Computed values

When Ti$_5$MoRh$_4$ in P4/mmm is calculated with MACE-MPA-0 (machine-learned potential), the volume is 15 Å³ per atom.